DFT results

formula  symmetry  system  theory  WF [eV]
Sc₃Si₅  No. 189  (20-21)-oriented surface  r2SCAN  4.03
HfNi₂Al₅  No. 139  (101)-oriented surface, nonmagnetic calculation  r2SCAN  4.50
ordered Hf₂In₂.₅Al₀.₅  No. 65  (010)-oriented surface  r2SCAN+rVV10  4.22
Sc2NbCrC3  C2/m  (102) surface  r2SCAN  3.50